* monoclinic YGaN₂ (P2/m): DFT-PBEsol hole effective mass (harmonic mean over directions) 0.354 m_0, G_Hill 76.96 GPa, Hill-averaged Young's modulus 201.1 GPa, VRH Poisson's ratio 0.307, polycrystalline longitudinal sound velocity 6.545 km s⁻¹
* tetragonal PbCdSe₂ (P-4m2): DFT-PBEsol (remark: doubtful) hole effective mass (harmonic mean over directions) 0.687 m_0
* monoclinic Ag₂Ga₂Te₃S (C2): DFT-PBEsol hole effective mass (harmonic mean over directions) 0.127 m_0, G_Hill 18.46 GPa, Hill-averaged Young's modulus 49.56 GPa, highest Gamma-point phonon wavenumber of the calculated cell 307.2 1/cm, E_mix (ref. AgGaS₂ and AgGaTe₂, both I-42d) 19.36 meV/atom, VRH Poisson's ratio 0.343
* rhombohedral Sr₃Bi₂Se₆ (R-3m): vdW-DF-cx hole effective mass (harmonic mean over directions) 0.666 m_0
* AuGaS2 (R-3m): AK13 hole effective mass (harmonic mean over directions) 0.673 m_0
* ZrRuTe (F-43m): SCAN+rVV10 hole effective mass (harmonic mean over directions) 0.669 m_0
* trigonal CsCdGaCl₆ (P312): r²SCAN+SOC (remark: doubtful) hole effective mass (harmonic mean over directions) 7.590 m_0
* hexagonal NaTaO₂ (P6₃/mmc): mTASK hole effective mass (harmonic mean over directions) 0.692 m_0
* cubic Rb₂SCl₆ (Fm-3m): DFT-PBEsol hole effective mass (harmonic mean over directions) 2.050 m_0, G_Hill 7.93 GPa, Hill-averaged Young's modulus 19.97 GPa, C11 21.90 GPa, C12 9.71 GPa
* trigonal ZrSn₂S₃Se₃ (P3m1): DFT (LDA) hole effective mass (harmonic mean over directions) 0.557 m_0
* Pb3STeSe (C2/m): DFT (r2SCAN) (remark: doubtful) hole effective mass (harmonic mean over directions) 0.145 m_0
* SrCaCd4O6 (C2): DFT (r2SCAN) (remark: doubtful) hole effective mass (harmonic mean over directions) 1.016 m_0
* trigonal AlSnSe₃ (P-31m): r²SCAN+rVV10 (remark: doubtful) hole effective mass (harmonic mean over directions) 0.726 m_0
* triclinic H₂AlCl₅ (P1): HSE06+D3(BJ) (remark: doubtful) hole effective mass (harmonic mean over directions) 5.270 m_0
* tetragonal CuAl₃P₂Se₂ (P-4m2): DFT-PBEsol hole effective mass (harmonic mean over directions) 0.509 m_0, G_Hill 35.73 GPa, Hill-averaged Young's modulus 93.34 GPa, C11 138.8 GPa, C12 39.57 GPa
* rhombohedral PbBi₂TiO₆ (R3): DFT-PBEsol hole effective mass (harmonic mean over directions) 1.067 m_0, G_Hill 15.30 GPa, Hill-averaged Young's modulus 43.27 GPa, C11 154.7 GPa, C12 133.8 GPa